DFT results

SnNp2Cs2Se6 (space group C2/m) by r2SCAN+rVV10 => calculated band gap Eg 0.70 eV